compound; symmetry; case; functional; remark; mean density of states in a window of roughly ±0.4 eV centred on EF [states/eV per atom]
Rh3Ge2; P-3m1; neutral Rh vacancy (12-fold site), 30-atom cell; SG4; doubtful; 0.331
Ag₃Sn intermetallic; Cmcm; -; r2SCAN+SOC; doubtful; 0.289